Calculated properties

Crystal & Symmetry & System & Theory & Remark & Result \\
\hline
amorphous Al$_{2}$SiO$_{5}$ network & - & one Ne atom, at one cell's lowest site, centred 2.62 Å from the nearest atom of the undisturbed glass, closest contact Ne to O 2.66 Å & PBE0-D3(BJ) on r2SCAN+rVV10 geometries & not checked against measurements; a learned potential made the glass & insertion energy (from the gas phase, negative when bound) 0.01 eV \\
Si-O bond breaking by H$_{3}$PO$_{4}$(aq) in SiO$_{2}$ modeled as a Si(OH)$_{3}$-OSi(OH)$_{3}$ cluster & - & 6 further explicit waters, etchant at 1 mol/L, associative path & ωB97M-V/SMD//B3LYP-D4 & this method missed its lab check & electronic energy ΔE of the prereaction complex referenced to the free reactants -80.4 kJ mol⁻¹; electronic energy ΔE of the first TS (formation of the silicon-oxygen bond) with the isolated reactants as zero -35.7 kJ mol⁻¹; E$_{el}$(adduct intermediate) − E$_{el}$(separated reactants) -45.1 kJ mol⁻¹; relative electronic energy of transition state 2 (Si-O scission and H transfer, separated reactants as zero) -12.6 kJ mol⁻¹; electronic energy of the product complex relative to the isolated reactants -61.6 kJ mol⁻¹ \\
a 2-atom Al cluster on bare GaN(10-10) & - & lowest form found, unreacted with the surface & GGA-PBEsol & the same calculation in r2SCAN+rVV10 missed its lab check; the intact adatom is only metastable & island binding energy per atom with respect to well-separated adatoms (> 0 if bound) 0.40 eV; E_(N−1) + E$_{1}$ − E$_{N}$ (adsorbed clusters and isolated adatom) 0.81 eV \\
Si vacancy near the Si/Si$_{0.75}$Ge$_{0.25}$(001) interface, with the Si pseudomorphic & - & 7.6 Å into the Si0.75Ge0.25 from interface 1, at a site bonded to 1 Ge + 3 Si & r²SCAN & one site in one model; shallow levels aren't counted; a broken-symmetry spin state & thermodynamically stable charge state for E$_{F}$ at the Si$_{0.75}$Ge$_{0.25}$ valence band maximum 0.00 e; most stable defect charge when the Fermi energy is at the bottom of the Si$_{0.75}$Ge$_{0.25}$ conduction band -2 e \\
AlI$_{3}$ adsorbate on the RhAl(110) slab with mixed Al–Rh termination and a pre-existing adlayer of 3.0 PF$_{3}$ units per nm² & - & 1.01 nm² cell & rev-vdW-DF2 & this method missed its lab check on clean surfaces; a bond is so stretched that an adsorbate may be little more than its pieces; an adsorbed state may be short-lived; it may split as it lands & adsorbate binding energy (negative = attractive) -2.68 eV; E$_{ads}$ − E$_{ads}$(clean surface), positive if weaker 0.39 eV \\
single interstitial Nb atom in a-TaN & - & relaxed from the largest voids, mean over sites & RPBE on r2SCAN geometries & not checked against measurements; a learned potential made the glass; an estimate, as the glass settled further at some sites & E$_{sol}$ (ref. bulk Nb) 0.49 eV \\
amorphous Al2O3 with 7.2 F per nm² & - & C atom (bonded to 2 F and C; C-F 1.30 Å, C-C 1.34 Å) of intact adsorbed hexafluorobutadiene, coverage 0.90 per nm² & r2SCAN ΔSCF on r2SCAN+rVV10 geometries & not checked against measurements; one small patch, and a learned potential made the glass; the surface is metastable, as it has a lower form & C 1s binding energy shift relative to C bonded to 2 F and C in gas-phase C$_{4}$F$_{6}$ 0.35 eV; ΔBE_initial-state(C 1s) vs. C bonded to 2 F and C in C$_{4}$F$_{6}$(g) 1.13 eV; core-hole screening contribution to the C 1s binding energy shift with respect to C bound to 2 F and another C in gaseous C$_{4}$F$_{6}$ -0.78 eV \\
Al$_{3}$Sc & Pm$\bar{3}$m, cubic & vacancy–C defect pair (V$_{Al}$–C$_{i}$) & r2SCAN + defect scattering theory & not checked against measurements & residual resistivity per atomic percent in the dilute limit 17.9 μΩ cm per at.% \\
ionizing electron–MgCl(NiPr$_{2}$) collision in the gas phase that yields the MgCl cation, a neutral NiPr$_{2}$ fragment and 2 free electrons & - & - & r2SCAN-D4//ωB97X-D3(BJ) & not checked against measurements & 0 K thermochemical threshold energy 10.60 eV \\
amorphous In-Ga-O with In:Ga = 2:1 & - & Ga atom (bonded to 4 O; 2.86 Å from the defect) at interstitial H (charge +1; as a hydroxyl; nearest metals Ga at 2.4 Å, In at 2.6 Å, Ga at 2.9 Å, In at 2.9 Å and In at 3.1 Å) & LAK on r2SCAN geometries & such values missed their lab check; a learned potential made the glass & ⁷¹Ga quadrupolar coupling constant C_Q 13.5 MHz \\
a free-standing (001) film of 6 cation layers cut from polar orthorhombic (Pca21) ZrO2 & - & polar axis c, 1×2 cell, with 2 × (OH⁻ added on the positive face and H⁺ added on the negative face), doped with 2 Lu for Zr and 1 O vacancy per 53 Å² cell, dopants in the outermost cation layer at the polarization's positive face & r2SCAN+rVV10 & not checked against measurements; sensitive to the arrangement of H & vacuum-level offset of the doped film minus that of the undoped film (positively polarized surface relative to negatively polarized surface) 0.59 eV \\
bare NiAl(110) surface & - & ordered monolayer of the alcohol C8H18O (R-OH → RO* + ½ H2, R = octyl), 3.46 molecules per nm², 2 per cell & BEEF-vdW on rev-vdW-DF2 geometries & this kind of calculation missed its lab check; such changes were mostly too negative & ΔWF upon coating -1.71 eV \\
gaseous MoCl5(py) & - & name: pentachloro(pyridine)molybdenum & G0W0@ωB97X-D3(BJ)//ωB97X-D3(BJ) & not checked against measurements & electron binding energy of occupied level 1, numbered downward from the highest with degenerate levels taken together 9.0 eV; electron binding energy of occupied level 2, numbered downward from the highest with degenerate levels taken together 10.3 eV; electron binding energy of occupied level 3, numbered downward from the highest with degenerate levels taken together 10.5 eV; electron binding energy of occupied level 4, numbered downward from the highest with degenerate levels taken together 10.8 eV; electron binding energy of occupied level 5, numbered downward from the highest with degenerate levels taken together 10.9 eV; electron binding energy of occupied level 6, numbered downward from the highest with degenerate levels taken together 11.2 eV \\
single C adatom on the adsorbate-free W-terminated WC(0001) face & - & - & rev-vdW-DF2 & the same calculation in r2SCAN+rVV10 missed its lab check on barriers & activation energy for adatom hopping along the easiest direction 0.683 eV \\
low-density amorphous structure of InGaZnO$_{4}$ at 5.24 grams per cubic centimetre & - & O atom (of a hydroxyl; neighbours Zn at 2.00 Å (which has 4 O), Zn at 2.06 Å (4 O), Zn at 2.11 Å (4 O); H at 0.987 Å; 0.99 Å from the defect) at interstitial H (charge +1; as a hydroxyl; nearest metals Zn at 2.4 Å, Zn at 2.4 Å, Zn at 2.7 Å, In at 2.8 Å and Ga at 2.9 Å), 1 eV broadening, energy scale calibrated to ZnO's measured peak & LAK with a full core hole on r2SCAN geometries & such values missed their lab check; a learned potential made the glass; includes a lasting rearrangement of the glass & O K-edge onset energy (σ = 0.25 Mb) 533.48 eV; centroid energy of the O K-edge absorption spectrum between 528 and 548 eV 539.41 eV; energy position of peak 1 of 3 in the O K-edge X-ray absorption near-edge structure 536.7 eV; energy of the 2nd of 3 peaks in the O K-edge XANES 538.4 eV; hν at O K-edge XAS peak 3 of 3 539.7 eV \\
Zn diffusion along the Σ5 (310)[001] symmetric tilt grain boundary in bcc Mo & - & - & GGA-PBEsol & the same calculation in r2SCAN missed its lab check & zinc interstitial or interstitialcy migration barrier in the [001] direction 1.17 eV; zinc interstitial or interstitialcy migration barrier in the [1$\bar{3}$0] direction 1.17 eV \\
alpha-quartz SiO$_{2}$(0001) carrying 9.7 geminal silanols per square nanometre & - & loss peak (mostly the O-H stretch of hydrogen-bonded OH bonded to Si) in the infrared difference spectrum (after less before, reacting groups only, field normal to the surface, 20 cm-1 line width) of the step O-H* + HfCl4 → O-HfCl3* + HCl, 1.4 nm² cell & r2SCAN+rVV10 & such values missed their lab check in r2SCAN+rVV10; the product may have lower forms & harmonic vibrational frequency 3418 1/cm \\
O vacancy in the near-interface region of amorphous Al$_{2}$O$_{3}$ on (001)-oriented bixbyite In$_{2}$O$_{3}$ & - & 4.1 Å into the amorphous Al2O3 from interface 2, at a site bonded to 3 Al, Fermi level at the VBM of bixbyite In2O3, against O2 molecules & r²SCAN & one site in one model; not checked against measurements & formation energy (q = 0) 6.78 eV \\
beta-Ga$_{2}$O$_{3}$ & C2/m, monoclinic & substitutional Mn on the Ga site (Mn$_{Ga}$), charge -1, spin 5/2, on the Ga site with 6 O at a mean 2.00 Å, about Cs symmetry, nucleus: Ga with 4 O at 1.84 Å, 3.49 Å from the atom with the most spin, mean of 2 alike & r2SCAN on HSE06 geometries & - & ⁶⁹Ga quadrupole coupling constant -15.2 MHz; spin density integrated over the atom's Voronoi cell 0.003 electrons \\
bare Ir(111) surface & - & band of the antisymmetric deformation of CH3 bonded to C (2 modes per cell) at the reacting site before the step Et* + H* → C2H6 (earlier: C2H6 dissociates at a bond to H), 1.0 nm² cell & r2SCAN+rVV10 & not checked against measurements & per-cell infrared absorption intensity for light polarized normal to the surface 2.6 km/mol \\
a bilayer of α-In2Se3-type In2Te3 (fourfold side up) on α-In2Se3-type In2Te3 (fourfold side down) sliding from AbBcA BaCcB to AbBcA CbAaC stacking & - & sites lettered from the bottom, anions in capitals & LDA & not checked against measurements; a layer's own planes slip at some shifts, so it may keep its form only by symmetry; a change to the β form may be easier than sliding & sliding energy barrier 37.76 meV per unit cell; area-normalised energy barrier to interlayer sliding 2.398 meV Å⁻² \\
elementary step RuOF4* → RuF4* + O* on CO-covered Ru(0001) with 7.9 preadsorbed CO per nm² & - & surface cell area 1.02 nm² & harmonic transition-state theory on RPBE//rev-vdW-DF2 & may be too fast, as any rise to the separated fragments isn't counted & log₁₀ of the forward rate constant k$_{f}$ (s⁻¹) at 200 °C 11.3; log₁₀ of the forward rate constant k$_{f}$ (s⁻¹) at 300 °C 11.6; log₁₀ of the forward rate constant k$_{f}$ (s⁻¹) at 400 °C 11.8; decadic logarithm of the reactive sticking coefficient at 300 °C in the absence of blocking by the layer 0.0 \\
amorphous HfO2 with 6.7 F per nm² & - & surface Hf atom (bonded to 3 O and 4 F, and to N of the adsorbate; 2.6 Å below the adsorbate-free surface's top heavy atom) beside intact adsorbed SiMe2(NMe2)2, coverage 0.84 per nm² & r2SCAN+rVV10 & one small patch, and a learned potential made the glass; the surface is metastable, as it has a lower form & d$_{min}$(Hf–O) 2.02 Å; max. Hf-O bond distance 2.03 Å; d$_{min}$(Hf–F) 2.23 Å; max. Hf-F bond distance 2.33 Å; surface–adsorbate Hf–N bond length 2.58 Å \\
rutile SnO$_{2}$ & - & substitutional Cd on the Sn site (Cd$_{Sn}$), charge +1, spin 3/2, about C1 symmetry, nucleus: Cd with 6 O at 2.11 to 2.31 Å, part of the defect, 2.3 Å from the atom with the most spin & HSE & the isotropic part lacks core polarization & isotropic hyperfine parameter a(¹¹¹Cd) 238 MHz; ¹¹¹Cd dipolar hyperfine constant A$_{dip}$ (A∥ = A$_{iso}$ + 2A_dip) 21.2 MHz \\
4H-SiC & P6$_{3}$mc, hexagonal & pair made of substitutional vanadium on the Si site and substitutional Mg on the Si site, 4H polytype, charge -2, C1 symmetry, atom: the defect's Mg, with 4 C as neighbours & r²SCAN & - & Einstein frequency along the stiffest axis (all other atoms fixed) 408 1/cm; Einstein wavenumber along the intermediate principal axis (all other atoms fixed) 394 1/cm; lowest principal Einstein frequency of the atom with the rest of the lattice held fixed 383 1/cm \\
HfZrO$_{4}$ & Pc, monoclinic & Sr–Mg defect pair (Sr$_{Hf}$–Mg$_{Hf}$), polar orthorhombic phase, Hf and Zr in alternate (001) planes, charge -1, spin 1/2, about C1 symmetry, nucleus: Sr with 7 O at 2.32 to 2.49 Å, part of the defect, 3.2 Å from the atom with the most spin & HSE & this charge is never the stable one; the isotropic part lacks core polarization & strontium-87 Fermi-contact hyperfine coupling -9.26 MHz; ⁸⁷Sr anisotropic hyperfine coupling b (A∥ = a + 2b) -3.43 MHz \\
reaction of the silicon oxynitride model cluster Si(NH$_{2}$)$_{3}$-OSiH$_{3}$ with H$_{3}$PO$_{4}$ and H$_{3}$O⁺ in water to break the Si–O bond & - & 3 further explicit waters, etchant at 1 mol/L, its parts already together, associative path & r2SCAN-D4/SMD//B3LYP-D4 & this method missed its lab check & relative Gibbs energy of intermediate 3 (adduct, 25 °C, separated reactants = 0) -140.7 kJ mol⁻¹; ΔG(TS4) vs. separated reactants (Si-O breaks, H transfer, 25 °C) -69.1 kJ mol⁻¹; relative Gibbs energy of the post-reaction complex (25 °C, separated reactants as zero) -90.7 kJ mol⁻¹ \\
*Ta(CH$_{3}$)$_{3}$Cl$_{2}$ decomposition to *Ta(CH$_{3}$)$_{2}$Cl$_{2}$ + *CH$_{3}$ over the Si-terminated (10$\bar{1}$2) facet of TaSi$_{2}$ already covered by 7.9 Cl adatoms per nm² & - & 1.53 nm² cell & harmonic transition-state theory on optB88-vdW//rev-vdW-DF2 & the same calculation in rev-vdW-DF2 missed its lab check on clean surfaces' barriers; the surface itself rearranges; the layer rearranges into a lower form than its reference; counts from the reactant's rearranged layer; the top may be too high, as its layer is in a higher form than the reactant's; may include a further rebuilding of the surface; DFT didn't follow the whole path; may be too fast, as any rise to the separated fragments isn't counted & log₁₀ of the forward rate constant k$_{f}$ (s⁻¹) at 200 °C 1.6; log₁₀ of the forward rate constant k$_{f}$ (s⁻¹) at 300 °C 3.2; log₁₀ of the forward rate constant k$_{f}$ (s⁻¹) at 400 °C 4.4 \\
ligand exchange [Mo(OH)$_{4}$(H$_{2}$O)$_{2}$] + C$_{6}$H$_{8}$O$_{7}$ → [Mo(C$_{6}$H$_{6}$O$_{7}$)(OH)$_{2}$(H$_{2}$O)] + 3 H$_{2}$O in water & - & ligand, in any protonation state: citrate & PBE0-D3(BJ)/SMD//B3LYP-D4 with no outer waters & not checked against measurements, and ωB97M-V/SMD's mean absolute error on binding constants is 9.3 log units & log K value for the reaction at 25 °C 13.3 \\
amorphous Ga-Zn-O with Ga:Zn = 1:5 & - & O atom (bonded to 4 Zn at 1.86 to 2.16 Å), defect-free, quenched sample 5 & HSE06 on r2SCAN geometries & such values missed their lab check; a learned potential made the glass & oxygen-17 quadrupolar coupling C_Q 3.29 MHz \\
Ge & Fd$\bar{3}$m, cubic & ordered alloy with Mg on 1 of 16 Ge sites, neutral Ge15Mg cell of symmetry F-43m, in tension along [111], other stresses relaxed & HSE06 on r2SCAN geometries & not checked against measurements; a rough estimate, from a coarse k-mesh; earlier instabilities weren't tested & ideal tensile strength estimated at the r2SCAN peak strain 11.8 GPa \\
slab of Si(111) in which every first-layer atom is bonded to one CH$_{3}$ & - & etch step (*Si)3Si(CH3) + HF(g) + HF(g) → (*Si)3SiF + CH4(g) + HF(g) (HF replacing CH3, with a second HF as the proton's relay), 1.15 nm² cell & RPBE//r2SCAN+rVV10 & not checked against measurements & energy of co-adsorption of both molecules prior to reaction (exothermic negative) -0.18 eV; reaction energy from separated reactants to separated products -1.65 eV; energy change on forming the adsorbed products from the separated reactants -1.66 eV; ΔE for desorbing both volatile reaction products 0.01 eV \\